DFT results

When the gas-phase reaction Mo(PhEt)(CO)3 → Mo(PhEt)(CO)2 + CO (PhEt: ethylbenzene) is calculated with ωB97M-V//PBE0-D3(BJ) (remark: this method missed its lab check), the bond dissociation enthalpy, ΔH_298 is 204.0 kJ/mol, the reaction free energy at 298 K and 1 bar is 157 kJ/mol, the reaction free energy at 500 K and 1 bar is 124 kJ/mol and the reaction free energy at 700 K and 1 bar is 92 kJ/mol.
When an O atom (bonded to 3 In; 3.72 Å from the defect) at interstitial H (charge -1; as a hydroxyl; nearest metals Ga at 2.4 Å, Zn at 2.5 Å, In at 2.5 Å, Zn at 3.0 Å and In at 3.0 Å) in amorphous InGaZnO4 of low density (4.75 g/cm³) is calculated with LAK on r2SCAN geometries (remark: such values missed their lab check; a learned potential made the glass; it may ionize in a larger cell; metals trap two of the electrons, and in HSE06 such forms are almost never as stable as charge +1), the ¹⁷O quadrupole coupling constant (C_Q) is 4.04 MHz.
We ran r2SCAN on r2SCAN+rVV10 geometries on intact adsorbed NH2 on clean RuAl(110) slab (areal coverage of 1.00 per square nanometer) and found that its work function after adsorption is 4.35 eV.
When a C atom (bonded to 2 H, O and C) of intact adsorbed EtOH on dried non-crystalline SiO$_2$ with strained, surface-exposed Si and free OH at an areal density of 1.4 nm⁻² (areal coverage of 0.69 per square nanometer) is calculated with HSE06 ΔSCF on r2SCAN+rVV10 geometries (remark: not checked against measurements; one small patch, and a learned potential made the glass; the surface is metastable, as it has a lower form), the core-level C 1s binding-energy shift (relative to C bonded to 2 H, O and C in gaseous EtOH) is 1.31 eV.
We ran LC-ωPBE-D3(BJ)/SMD//B3LYP-D4 on HCl + Zr(OH)$_3$(NH$_2$) → NH$_3$ + ZrCl(OH)$_3$ (in water) (1 M undissociated species in pure water, implicit solvent only) (remark: checked against only a few measurements) and found that its Gibbs free energy change for the reaction at 25 °C is -103.6 kJ/mol.
We ran PBEsol on rock salt GaN with Ca on 8.33% of the cation sites and Ti on 8.33% of the cation sites (stress-free, one quasi-random Ga40Ca4Ti4N48 cell) (remark: not checked against measurements) and found that its cell length a is 4.285 Å.
When an O atom (bonded to 4 Ga; 3.18 Å from the defect) at interstitial H (charge -1; as H on metal; nearest metals Ga at 1.6 Å, Ga at 2.8 Å, Ga at 2.9 Å, Ga at 3.0 Å and Ga at 3.2 Å) in non-crystalline Ga$_2$O$_3$ is calculated with r2SCAN (remark: not checked against measurements; a learned potential made the glass; usually not the lowest form at this charge; without the cell's charged background, about 0.2 eV higher per unit of positive charge; with the core hole its sign may differ), the initial-state O 1s core-level binding energy shift relative to the O average in the defect-free film is 0.23 eV and the change in the atom's initial-state O 1s binding energy on introducing the defect is -0.30 eV.
When the aqueous equilibrium [MoO3(OH)]⁻ + C4H6O6 ⇌ [MoO2(C4H4O6)(OH)(H2O)]⁻ (ligand, in any protonation state: L-tartrate) is calculated with ωB97M-V/SMD//B3LYP-D4 with 12 explicit outer waters plus a DLPNO-CCSD(T) correction found without them (remark: not checked against measurements, and ωB97M-V/SMD's mean absolute error on binding constants is 1.8 log units), the logarithm of the equilibrium constant (log_10 K) at 25 °C is 2.6.
We ran one-shot HSE06 on r2SCAN+rVV10 orbitals and geometries on a Pca2_1 ZrO$_2$ (010) slab in vacuum (6 cation layers) (c as the polar axis, unpassivated) (remark: not checked against measurements; the k-mesh can miss a band edge) and found that its mean electron affinity χ of the two faces, referenced to the bulk conduction band minimum is 2.79 eV.
We ran LC-ωPBE-D3(BJ)/SMD//B3LYP-D4 on HF attack on a GeH$_2$(OH)-SiH$_3$ cluster representing SiGe with Ge–Si bond rupture in aqueous medium (3 more waters included explicitly, 1 mol dm⁻³ etchant, proceeds directly with no adduct) (remark: this method missed its lab check) and found that its G(reactant complex) − G(separated reactants) at 25 °C is 15.9 kJ/mol, its Gibbs free energy of the transition state (Ge–F formation, Ge–Si cleavage, 4 H transfers) relative to the separated reactants at 25 °C is 158.4 kJ/mol and its free energy of the product complex with respect to the isolated reactants at 25 °C is -8.3 kJ/mol.
We ran rev-vdW-DF2 on chlorine abstraction from adsorbed Al(Me-amd)Cl by the aluminum/iridium-terminated (110) face of IrAl to leave Al(Me-amd) and Cl on the surface (Me-amd: N,N'-dimethylacetamidinate) (remark: this method puts whole depositions too far uphill) and found that its reaction energy for separately adsorbed reactants and products is 0.29 eV.
We ran r2SCAN+rVV10 on the band of the rock of CH3 bonded to N (mixed with the rock of CH3 bonded to C; the lower in wavenumber of 2 such; 7 modes per cell) at the reacting site after the step Hf(NEtMe)4 → Hf(NEtMe)3* + NEtMe* on clean silicon (100) surface with p(2×2) dimer buckling (1.2 nm² surface cell) (remark: not checked against measurements; this method's intensities are noisy on Si and Ge, and weak ones by twofold or more; the product may have lower forms) and found that its surface-normal component of the infrared intensity per cell is 5.1 km/mol.
When the reaction chain-C6* → CCCC* + C2* on Si-terminated IrSi(011) (axes b < a < c) (chain-C6: a chain of bare carbon atoms) is calculated with harmonic transition-state theory on optB88-vdW//rev-vdW-DF2 (remark: the same calculation in rev-vdW-DF2 missed its lab check on barriers), the log₁₀ of the forward rate constant k$_f$ (s⁻¹) at 200 °C is -6.4, the log₁₀ of the forward rate constant k$_f$ (s⁻¹) at 300 °C is -3.0, the log₁₀ of the forward rate constant k$_f$ (s⁻¹) at 400 °C is -0.7 and the log10 k$_b$ (s⁻¹ per site, unit coverages) at 300 °C is 2.1.
When an O vacancy holding one H in amorphous In-Ga-Zn oxide (In:Ga:Zn = 1:3:6) (Fermi level at the conduction band minimum, against ½O2 and ½H2) is calculated with HSE06 (relaxed in HSE06) (remark: a learned potential made the glass; not checked against measurements), the SD of E$_{form}$ over sites (charge state +1) is 0.35 eV.
When a lateral Se divacancy within one Se sublayer of suspended monolayer GaSe is calculated with rev-vdW-DF2 (remark: such values missed their lab check), the (2+/+) charge transition level above the VBM is -0.28 eV, the (2+/+) charge transition level below the CBM is 2.14 eV, the (+2/+1) transition level referenced to vacuum is -6.30 eV, the (+/0) charge transition level above the VBM is 0.09 eV, the donor ionization energy (+/0) is 1.78 eV and the (+1/0) transition level referenced to vacuum is -5.93 eV.
We ran r2SCAN-D4//ωB97X-D3(BJ) on the product complex of the gas-phase protolysis Pt(CH2CHCH2)2 + CH3OH → Pt(CH2CHCH2)(CH3O) + CH3CHCH2 (singlet) (remark: not checked against measurements) and found that its enthalpy at 298 K with respect to the infinitely separated reactants is -25.5 kJ/mol.
We ran RPBE//rev-vdW-DF2 on cyclo[CH$_2$CH$_2$CH$_2$CH$_2$CH$_2$CH](ads) on Mo$_5$Si$_3$(110), Si-terminated (remark: the same calculation in rev-vdW-DF2 missed its lab check) and found that its E$_f$ (vs. CH$_4$(g), H$_2$(g)) is 5.30 eV.
We ran r2SCAN on HfO$_2$ (polar orthorhombic, Pca2_1) with Y on 6.25% of cation sites and O-site vacancies of which 1.56% of O sites are compensating and 1.56% uncompensated (cell and ions relaxed to zero stress, single Hf$_{30}$Y$_2$O$_{62}$ SQS cell, single-domain state, 1 along the long axis, 3 along P measured from the fluorite phase) (remark: not checked against measurements) and found that its elastic stiffness coefficient c11 (Voigt notation) is 362 GPa, its elastic stiffness coefficient c22 (Voigt notation) is 388 GPa, its elastic stiffness coefficient c33 (Voigt notation) is 385 GPa, its elastic stiffness coefficient c23 (Voigt notation) is 128 GPa, its elastic stiffness coefficient c13 (Voigt notation) is 110 GPa and its elastic stiffness coefficient c12 (Voigt notation) is 143 GPa.
When a Si atom (bonded to 4 O at 1.60 to 1.65 Å; 0.5 Å into the amorphous SiO2 from the interface) in a stack of amorphous SiO2 on amorphous InGaZnO4 (model 2) is calculated with PBEsol ΔSCF on HSE06 geometries (remark: atoms' shifts narrowly missed their lab check; one small model of the interface; the frozen core made Si's shifts 12% too large in test molecules), the ΔBE(Si 2p) vs. the amorphous SiO$_2$ interior mean is -0.65 eV, the ΔE$_B$(Si 2p, initial state) relative to the amorphous SiO$_2$ interior mean is -0.19 eV and the screening contribution to the Si 2p binding energy shift relative to the average in the amorphous SiO$_2$ interior is -0.46 eV.
When a Zn atom (bonded to 4 O; 3.97 Å from the defect) at interstitial H (charge -1; as H on metal; nearest metals In at 1.9 Å, In at 2.0 Å, In at 2.7 Å, Zn at 2.9 Å and In at 3.2 Å) in a-InGaZnO (In:Ga:Zn = 3:1:1) is calculated with r2SCAN (remark: such values missed their lab check; a learned potential made the glass; usually not the lowest form at this charge; includes a lasting rearrangement of the glass), the ⁶⁷Zn quadrupolar coupling constant C_Q is 18.2 MHz and the asymmetry η$_Q$ of the quadrupole coupling tensor is 0.51.
When Ta at the Σ7 (21$\bar{3}$0)[0001] symmetric tilt grain boundary in hcp Ru (solute in place of Ru, solute density per area 1.64 nm⁻²) is calculated with r2SCAN, the d$_{min}$(Ta-Ru) is 2.68 Å, the Bader charge on the tantalum solute is 1.40 e and the expansion normal to the boundary relative to the clean boundary is 0.03 Å.
We ran harmonic transition-state theory on optB88-vdW//rev-vdW-DF2 on splitting of chemisorbed AlClF into adsorbed AlF and a chlorine adatom on Al-terminated Al$_3$Ta(110) (remark: the same calculation in rev-vdW-DF2 missed its lab check on barriers) and found that its log₁₀ of the forward rate constant k$_f$ (s⁻¹) at 200 °C is 4.7, its log₁₀ of the forward rate constant k$_f$ (s⁻¹) at 300 °C is 6.1, its log₁₀ of the forward rate constant k$_f$ (s⁻¹) at 400 °C is 7.0 and its log10 k$_b$ (s⁻¹ per site, unit coverages) at 300 °C is 10.5.
We ran rev-vdW-DF2 on the reaction Al(N(CH3)2)3* → Al(N(CH3)2)2* + N(CH3)2* on Al/Sc-terminated Al3Sc(111) (remark: this method missed its lab check) and found that its forward activation barrier from the adsorbed reactant is 0.49 eV and its transition-state energy referenced to the vapor-phase reactant is -1.54 eV.
When Ta2Be [I4/mcm] is calculated with RPBE + Boltzmann transport (remark: the same calculation in r2SCAN missed its lab check; the mean free path is too short for Boltzmann transport to be reliable), the electrical resistivity due to phonon scattering at 295 K, current along a is 39.6 μΩ·cm, the phonon-limited electrical resistivity along c at 295 K is 24.3 μΩ·cm and the ρ$_{ph}$,avg at 295 K (average over directions) is 32.7 μΩ·cm.